Crystal	Symmetry	Theory	N(E) within ~0.4 eV of EF [states/eV per atom]
PdCu6	R-3m	r2SCAN+rVV10	0.288